Q: What does Boltzmann equation in PET-MAD, on a structure that the potential relaxed and DFT didn't give for CsCuGeTeSe2 [P4cc] (temperature: 300)?
A: The mean lattice thermal conductivity κ_L at 300 K (BTE, machine learning potential) is 0.43 W/(m·K), the highest principal lattice thermal conductivity at 300 K from the Peierls–Boltzmann equation with a machine-learned force field is 0.68 W/(m·K), the MLIP-BTE phonon thermal conductivity at 300 K, minimised over all directions is 0.30 W/(m·K), the κ_L,max/κ_L,min at 300 K (MLIP, BTE) is 2.25, the direction-averaged LTC in the isotopically pure limit at 300 K (MLP-based phonon BTE) is 0.43 W/(m·K) and the MLIP-BTE average phonon linewidth normalized by frequency at 300 K is 4.06 %.

Q: What does HSE give for Cd2Ge3TeS5 [Cc]?
A: The calculated band gap is 2.26 eV.